Simulation summary

| Formula | Case | Theory | Remark | r_min(Rh–Ti) measured from the solute [Å] | r_min(Rh–Mo) measured from the solute [Å] | Atoms-in-molecules (AIM) charge of the Rh solute atom [e] | Voronoi volume of the Rh solute [Å³] |
|---|---|---|---|---|---|---|---|
| Rh at the coincidence interface of Mo(001) with TiN(001) | most stable site, one solute atom per 0.79 nm², matched at 8:9 surface cells, rotated by 45°, TiN strained by -0.7% and -0.7% | DFT (r2SCAN) | an idealized interface, with no sites tried inside the TiN | 2.40 | 2.66 | -1.18 | 15.2 |